Simulation summary

With r2SCAN meta-GGA, we obtain for Ni9Zn2Al (P4/mmm, #123) (remark: metallic, and in good metals electrons carry most of the heat) a bulk over shear modulus of 2.32, a longitudinal sound speed of 5.98 km/s, a transverse sound speed of 3.13 km/s, a mean sound speed of 3.50 km/s, a Debye temperature of 469 K and a minimum lattice thermal conductivity of 1.4 W/(m K). With r2SCAN meta-GGA, we obtain for Ca11Mn2N10 (Cm, #8) a bulk over shear modulus of 2.02, a longitudinal sound speed of 5.97 km/s, a transverse sound speed of 3.26 km/s, a mean sound speed of 3.64 km/s, a Debye temperature of 416 K and a minimum lattice thermal conductivity of 1.0 W/(m K). Calculations on ordered NiGa0.25Al0.75 (R3, #146) with r2SCAN meta-GGA (remark: metallic, and in good metals electrons carry most of the heat) yield a bulk over shear modulus of 1.98, a longitudinal sound speed of 6.54 km/s, a transverse sound speed of 3.59 km/s, a mean sound speed of 4.01 km/s, a Debye temperature of 520 K and a minimum lattice thermal conductivity of 1.5 W/(m K). With r2SCAN+U, we obtain for La2CoPtO6 (P2_1/c, #14) a bulk over shear modulus of 3.15, a longitudinal sound speed of 5.38 km/s, a transverse sound speed of 2.54 km/s, a mean sound speed of 2.86 km/s, a Debye temperature of 365 K and a minimum lattice thermal conductivity of 1.1 W/(m K). With r2SCAN+rVV10, we obtain for LiPdPaTe3 (P2_1/m, #11) a bulk over shear modulus of 1.72, a longitudinal sound speed of 2.75 km/s, a transverse sound speed of 1.57 km/s, a mean sound speed of 1.75 km/s, a Debye temperature of 176 K and a minimum lattice thermal conductivity of 0.38 W/(m K). Calculations on Ho3FeB7 (Cmcm) with r2SCAN meta-GGA (remark: metallic, and in good metals electrons carry most of the heat) yield a bulk over shear modulus of 1.13, a longitudinal sound speed of 6.73 km/s, a transverse sound speed of 4.29 km/s, a mean sound speed of 4.72 km/s, a Debye temperature of 629 K and a minimum lattice thermal conductivity of 1.7 W/(m K). Calculations on TmOsB2 (Pnma, #62) with r2SCAN meta-GGA (remark: metallic, and in good metals electrons carry most of the heat) yield a bulk over shear modulus of 1.60, a longitudinal sound speed of 5.63 km/s, a transverse sound speed of 3.29 km/s, a mean sound speed of 3.64 km/s, a Debye temperature of 473 K and a minimum lattice thermal conductivity of 1.3 W/(m K). Calculations on MnPd9Al2 (P4/mmm) with r2SCAN meta-GGA (remark: metallic, and in good metals electrons carry most of the heat) yield a bulk over shear modulus of 3.42, a longitudinal sound speed of 4.90 km/s, a transverse sound speed of 2.25 km/s, a mean sound speed of 2.53 km/s, a Debye temperature of 308 K and a minimum lattice thermal conductivity of 0.87 W/(m K). Calculations on Pd2PtGa (P4/mbm) with r2SCAN meta-GGA (remark: metallic, and in good metals electrons carry most of the heat) yield a bulk over shear modulus of 3.27, a longitudinal sound speed of 4.48 km/s, a transverse sound speed of 2.09 km/s, a mean sound speed of 2.35 km/s, a Debye temperature of 285 K and a minimum lattice thermal conductivity of 0.80 W/(m K). With r2SCAN meta-GGA, we obtain for Fe5Al (C2/m, #12) (remark: metallic, and in good metals electrons carry most of the heat) a bulk over shear modulus of 1.83, a longitudinal sound speed of 6.25 km/s, a transverse sound speed of 3.51 km/s, a mean sound speed of 3.91 km/s, a Debye temperature of 509 K and a minimum lattice thermal conductivity of 1.4 W/(m K). With r2SCAN+rVV10, we obtain for NiAu2Sb6 (P-31m) (remark: metallic, and in good metals electrons carry most of the heat) a bulk over shear modulus of 2.28, a longitudinal sound speed of 3.85 km/s, a transverse sound speed of 2.03 km/s, a mean sound speed of 2.27 km/s, a Debye temperature of 233 K and a minimum lattice thermal conductivity of 0.52 W/(m K). With r2SCAN meta-GGA, we obtain for Ti6Pt7Al16 (Fm-3m, #225) (remark: metallic, and in good metals electrons carry most of the heat) a bulk over shear modulus of 2.03, a longitudinal sound speed of 5.73 km/s, a transverse sound speed of 3.13 km/s, a mean sound speed of 3.49 km/s, a Debye temperature of 416 K and a minimum lattice thermal conductivity of 1.1 W/(m K). With r2SCAN+U, we obtain for ScV2O6 (Cm) a bulk over shear modulus of 1.44, a longitudinal sound speed of 5.19 km/s, a transverse sound speed of 3.12 km/s, a mean sound speed of 3.45 km/s, a Debye temperature of 433 K and a minimum lattice thermal conductivity of 1.1 W/(m K). With r2SCAN meta-GGA, we obtain for SrY2Sn9 (P4/mmm, #123) (remark: metallic, and in good metals electrons carry most of the heat) a bulk over shear modulus of 2.60, a longitudinal sound speed of 3.50 km/s, a transverse sound speed of 1.76 km/s, a mean sound speed of 1.98 km/s, a Debye temperature of 197 K and a minimum lattice thermal conductivity of 0.44 W/(m K). With r2SCAN meta-GGA, we obtain for Ag3AsS4 (Pmn2_1, #31) a bulk over shear modulus of 3.84, a longitudinal sound speed of 3.60 km/s, a transverse sound speed of 1.58 km/s, a mean sound speed of 1.79 km/s, a Debye temperature of 188 K and a minimum lattice thermal conductivity of 0.47 W/(m K). With r2SCAN+U, we obtain for Na2FeO4 (Cmcm, #63) a bulk over shear modulus of 2.25, a longitudinal sound speed of 4.94 km/s, a transverse sound speed of 2.61 km/s, a mean sound speed of 2.91 km/s, a Debye temperature of 365 K and a minimum lattice thermal conductivity of 1.0 W/(m K). Calculations on Zr2Au3 (P4/nmm, #129) with r2SCAN meta-GGA (remark: metallic, and in good metals electrons carry most of the heat) yield a bulk over shear modulus of 2.76, a longitudinal sound speed of 4.09 km/s, a transverse sound speed of 2.02 km/s, a mean sound speed of 2.27 km/s, a Debye temperature of 253 K and a minimum lattice thermal conductivity of 0.63 W/(m K). Calculations on pyrochlore Tl2Ru2O7 with r2SCAN meta-GGA yield a bulk over shear modulus of 2.13, a longitudinal sound speed of 5.60 km/s, a transverse sound speed of 3.01 km/s, a mean sound speed of 3.36 km/s, a Debye temperature of 436 K and a minimum lattice thermal conductivity of 1.2 W/(m K). With r2SCAN meta-GGA, we obtain for Ba6RhAu2S (R3, #146) (remark: metallic, and in good metals electrons carry most of the heat) a bulk over shear modulus of 2.80, a longitudinal sound speed of 2.62 km/s, a transverse sound speed of 1.29 km/s, a mean sound speed of 1.45 km/s, a Debye temperature of 125 K and a minimum lattice thermal conductivity of 0.24 W/(m K). Calculations on Zr2WPd (P4/mmm, #123) with r2SCAN meta-GGA (remark: metallic, and in good metals electrons carry most of the heat) yield a bulk over shear modulus of 2.96, a longitudinal sound speed of 4.65 km/s, a transverse sound speed of 2.24 km/s, a mean sound speed of 2.52 km/s, a Debye temperature of 283 K and a minimum lattice thermal conductivity of 0.72 W/(m K). With r2SCAN meta-GGA, we obtain for cubic Laves phase GdRh2 (remark: metallic, and in good metals electrons carry most of the heat) a bulk over shear modulus of 2.63, a longitudinal sound speed of 4.66 km/s, a transverse sound speed of 2.34 km/s, a mean sound speed of 2.62 km/s, a Debye temperature of 299 K and a minimum lattice thermal conductivity of 0.76 W/(m K). With r2SCAN meta-GGA, we obtain for Tb3Ir2Ge3 (Cmcm, #63) (remark: metallic, and in good metals electrons carry most of the heat) a bulk over shear modulus of 2.07, a longitudinal sound speed of 4.14 km/s, a transverse sound speed of 2.24 km/s, a mean sound speed of 2.50 km/s, a Debye temperature of 274 K and a minimum lattice thermal conductivity of 0.65 W/(m K). Calculations on Hf2Ag3 (P4/nmm) with r2SCAN meta-GGA (remark: metallic, and in good metals electrons carry most of the heat) yield a bulk over shear modulus of 2.51, a longitudinal sound speed of 4.07 km/s, a transverse sound speed of 2.08 km/s, a mean sound speed of 2.33 km/s, a Debye temperature of 261 K and a minimum lattice thermal conductivity of 0.65 W/(m K). With r2SCAN+rVV10, we obtain for La4GeTe3 (Cmmm) (remark: metallic, and in good metals electrons carry most of the heat) a bulk over shear modulus of 1.86, a longitudinal sound speed of 4.01 km/s, a transverse sound speed of 2.24 km/s, a mean sound speed of 2.50 km/s, a Debye temperature of 232 K and a minimum lattice thermal conductivity of 0.46 W/(m K).